At the r2SCAN+rVV10 level, Rb$_3$Bi$_2$Cl$_9$ (P321, trigonal) shows an electron density of states mass of 1.5 m_e, an effective density of conduction states at 300 K of 4.4e+19 per cm³, a distance to the next conduction band of 0.00 eV, a hole mass of 1.3 m_e, a hole density of states mass of 2.3 m_e and an effective density of valence states at 300 K of 8.8e+19 per cm³.
At the r2SCAN+U level, FeV$_2$O$_6$ (P1, triclinic) shows an electron density of states mass of 5.3 m_e, an effective density of conduction states at 300 K of 3e+20 per cm³, a distance to the next conduction band of its spin of 0.14 eV, a hole mass of 6.1 m_e, a hole density of states mass of 4.8 m_e and an effective density of valence states at 300 K of 2.6e+20 per cm³.
According to r2SCAN+rVV10, Rb$_3$YPu$_2$Se$_6$ (C2/m, monoclinic) has an electron density of states mass of 20 m_e, an effective density of conduction states at 300 K of 2.2e+21 per cm³, a distance to the next conduction band of its spin of 0.00 eV, a hole density of states mass of 18 m_e, an effective density of valence states at 300 K of 1.8e+21 per cm³ and a distance to the next valence band of its spin of 0.00 eV.
At the DFT-r2SCAN level, Ca$_4$OCl$_6$ (P6$_3$mc, hexagonal) shows an electron density of states mass of 5.0 m_e, an effective density of conduction states at 300 K of 2.8e+20 per cm³, a distance to the next conduction band of 0.00 eV, a hole mass of 8.4 m_e, a hole density of states mass of 10 m_e and an effective density of valence states at 300 K of 8e+20 per cm³.
According to DFT-r2SCAN, BaPbBr2F2 (P4mm) has an electron density of states mass of 0.45 m_e, an effective density of conduction states at 300 K of 7.5e+18 per cm³, a distance to the next conduction band of 1.87 eV, a hole mass of 3.5 m_e, a hole density of states mass of 8.2 m_e and an effective density of valence states at 300 K of 5.9e+20 per cm³.
At the r2SCAN+rVV10 level, C14H14N2 (P-1) shows an electron density of states mass of 6.1 m_e, an effective density of conduction states at 300 K of 3.7e+20 per cm³, a distance to the next conduction band of 0.02 eV, a hole mass of 11 m_e, a hole density of states mass of 9.6 m_e and an effective density of valence states at 300 K of 7.5e+20 per cm³.
According to r2SCAN+U, SrV2O4 (Pmmn) has an electron density of states mass of 5.8 m_e, an effective density of conduction states at 300 K of 3.5e+20 per cm³, a distance to the next conduction band of its spin of 0.04 eV, a hole mass of 3.7 m_e, a hole density of states mass of 5.3 m_e and an effective density of valence states at 300 K of 3.1e+20 per cm³.
According to DFT-r2SCAN, Na$_3$Pb$_2$NbS$_6$ (C2/m, monoclinic) has an electron density of states mass of 6.0 m_e, an effective density of conduction states at 300 K of 3.7e+20 per cm³, a distance to the next conduction band of 0.02 eV, a hole mass of 0.31 m_e, a hole density of states mass of 0.79 m_e and an effective density of valence states at 300 K of 1.8e+19 per cm³.
At the r2SCAN+rVV10 level, Ba$_3$GeSe$_4$ (Pm, monoclinic) shows an electron density of states mass of 2.1 m_e, an effective density of conduction states at 300 K of 7.8e+19 per cm³, a distance to the next conduction band of 1.78 eV, a hole mass of 2.3 m_e, a hole density of states mass of 3.4 m_e and an effective density of valence states at 300 K of 1.5e+20 per cm³.
At the r2SCAN+rVV10 level, Rb$_4$BiH (Cmcm, orthorhombic) shows an electron density of states mass of 0.28 m_e, an effective density of conduction states at 300 K of 3.6e+18 per cm³, a distance to the next conduction band of 0.61 eV, a hole mass of 1.4 m_e, a hole density of states mass of 1.6 m_e and an effective density of valence states at 300 K of 5.2e+19 per cm³.
According to DFT-r2SCAN, wurtzite beryllium telluride has an electron density of states mass of 1.4 m_e, an effective density of conduction states at 300 K of 4.2e+19 per cm³, a distance to the next conduction band of 0.70 eV, a hole mass of 0.60 m_e, a hole density of states mass of 0.96 m_e and an effective density of valence states at 300 K of 2.4e+19 per cm³.
According to r2SCAN+rVV10, Rb3Se2S (P-62m) has an electron density of states mass of 0.81 m_e, an effective density of conduction states at 300 K of 1.8e+19 per cm³, a distance to the next conduction band of 0.24 eV, a hole mass of 2.8 m_e, a hole density of states mass of 5.2 m_e and an effective density of valence states at 300 K of 3e+20 per cm³.
At the DFT-r2SCAN level, 2H-LiTaS$_2$ shows an electron density of states mass of 1.8 m_e, an effective density of conduction states at 300 K of 5.9e+19 per cm³, a distance to the next conduction band of 0.55 eV, a hole mass of 0.57 m_e, a hole density of states mass of 0.57 m_e and an effective density of valence states at 300 K of 1.1e+19 per cm³.
At the DFT-r2SCAN level, AcPaSi2O8 (I-4m2) shows an electron density of states mass of 24 m_e, an effective density of conduction states at 300 K of 2.9e+21 per cm³, a distance to the next conduction band of 0.00 eV, a hole mass of 1.4 m_e, a hole density of states mass of 7.7 m_e and an effective density of valence states at 300 K of 5.4e+20 per cm³.
According to r2SCAN+rVV10, CuGaICl$_3$ (P1, triclinic) has an electron density of states mass of 0.52 m_e, an effective density of conduction states at 300 K of 9.4e+18 per cm³, a distance to the next conduction band of 1.84 eV, a hole mass of 5.7 m_e, a hole density of states mass of 9.7 m_e and an effective density of valence states at 300 K of 7.6e+20 per cm³.
At the DFT-r2SCAN level, Rb$_3$Pr$_2$NdO$_6$ (C2/m, monoclinic) shows an electron density of states mass of 1.4 m_e, an effective density of conduction states at 300 K of 4e+19 per cm³, a distance to the next conduction band of 0.71 eV, a hole mass of 3.2 m_e, a hole density of states mass of 12 m_e and an effective density of valence states at 300 K of 1e+21 per cm³.